## orthorhombic AgLiTe (space group Pnma, #62), in the NaLiTe lattice
r²SCAN results
average distance from each atom to its closest neighbor: 2.773 Å
⟨dNN⟩ (Ag site, 16-fold coordination): 3.617 Å

## orthorhombic CoSbS (space group Pmn21, #31), in the CoAsS lattice
PET-OMat-S (machine-learned potential) results
remark: without LO-TO splitting
maximum zone-center phonon frequency (no LO-TO splitting): 439 1/cm

## orthorhombic CsKAuSb (space group Ama2, #40)
r²SCAN results
low-frequency dielectric constant: 12

## tetragonal CaTiPt2Al (space group I-4m2, #119)
r²SCAN results
lattice parameter a: 4.117 Å
c lattice constant: 11.36 Å
D_calc: 8.710 g/cc
average distance from each atom to its closest neighbor: 2.681 Å

## tetragonal RuNi2Al3 (space group P4/mmm, #123)
r²SCAN results
calculated band-gap energy: 0.0 eV

## monoclinic TaNSe (space group C2/m, #12)
HSE06 results
calculated band-gap energy: 1.1 eV

## Ba2PtO4 (space group Cmmm)
WC results
remark: doubtful: it includes the strain energy of another functional's geometry
formation energy: -1.7 eV per atom

## cubic AlNbO4 (space group F-43m, #216)
SOGGA results
average electron effective mass: 2.26 mₑ

## Cs2MgH4 (space group I4/mmm)
PBEsol results
remark: without LO-TO splitting
maximum zone-center phonon frequency (no LO-TO splitting): 1034 1/cm

## cubic Rb2PbZnF6 (space group Fm-3m, #225), external pressure of 2.5 GPa
PBEsol results
lowest q = 0 optical phonon frequency ν_opt (minus sign if imaginary): -72.34 1/cm
average ε∞: 2.755
long-wavelength refractive index n∞ averaged over polarisation directions: 1.660
refractive index difference ne − no: 0.000

## bcc Ta
HSE06 results
near-Fermi-level density of states (DOS, window half-width ≈ 0.4 eV): 1.102 states/eV per atom

## orthorhombic TiZn5 (space group Cmmm, #65)
PBEsol results
mean atomic volume: 14 Å³ per atom

## V5Mo (space group P-3m1), +2.4% biaxial strain in the (0001) plane
PET-OMAD-S (machine-learned potential) results
ΔE vs. the undeformed cell: 4.637 meV per atom
avg. in-plane stress (+ = tension): 2.616 GPa

## monoclinic K3Bi3Te2SSe3 (space group Cm, #8)
HISS results
calculated lowest direct bandgap: 1.999 eV

## monoclinic GaAl5P5As (space group Cm, #8), +2% (001) biaxial strain
r²SCAN results
remark: without LO-TO splitting
maximum zone-center phonon frequency (no LO-TO splitting): 438 1/cm

## La3Tl2Ga (space group P-3m1)
HSE06 results
mean atomic volume: 30 Å³ per atom

## trigonal Nb6CN5 (space group P-3m1, #164)
r²SCAN results
near-Fermi-level density of states (DOS, window half-width ≈ 0.4 eV): 0.435 states/eV per atom

## monoclinic Y2SnSe4 (space group C2/m, #12)
HISS+SOC results
calculated band-gap energy: 1.5 eV

## tetragonal Zr2TaAuN (space group P4/mmm, #123)
MACE-MPA-0 (machine-learned potential) results
remark: without LO-TO splitting
maximum zone-center phonon frequency (no LO-TO splitting): 368 1/cm

## orthorhombic B4PAsSb2 (space group Pmm2, #25)
PET-MAD-S 1.6 (machine-learned potential) results
VRH shear modulus G: 105.9 GPa
Hill-averaged Young's modulus: 248.7 GPa
Poisson's ratio (Hill): 0.174
theoretical Vickers hardness (Hv, empirical model): 15.99 GPa
longitudinal sound velocity vl (polycrystalline): 7.076 km/s
aggregate shear-wave velocity VS: 4.445 km/s

## Ti5Ta (space group Cmmm)
PBEsol results
near-Fermi-level density of states (DOS, window half-width ≈ 0.2 eV): 2.067 states/eV per atom

## orthorhombic Lu2S2Te (space group Immm, #71)
PBEsol results
remark: without LO-TO splitting
maximum zone-center phonon frequency (no LO-TO splitting): 318 1/cm

## hexagonal AgTi5 (space group P-6m2, #187)
WC results
formation energy: 0.0 eV per atom

## monoclinic ordered TiTe2.5Se0.5 (space group Pm, #6)
HSE06+D3(BJ) results
near-Fermi-level density of states (DOS, window half-width ≈ 0.4 eV): 0.229 states/eV per atom
mixing energy relative to TiSe3 and TiTe3 in the P21/m structure: -0.931 meV per atom